Simulation summary

According to DFT-PBEsol, a Nb_Rh⁰ center in Au₂RhNb₂ [Immm, #71] (35-atom cell, from the pure elements) has an E_f of 1.9 eV.
At the PET-OMat-S (machine-learned potential) level, a neutral V-on-W antisite (site 3 of 3) in V2W3CN4 [P3m1] (40-atom cell, from the pure elements) shows an E_f of -2.2 eV.
According to DFT (r2SCAN), a Ni_Cu⁰ center (site 3 of 3) in Cu₄Ni₃Co [Cmm2, #35] (32-atom cell, from the pure elements) (remark: doubtful) has an E_f of 0.0 eV.
At the DFT-PBEsol level, a Vac_Np⁰ center in Al₃Np [Pm3̄m, #221] (32-atom cell, Al-rich) shows an E_f of 2.0 eV.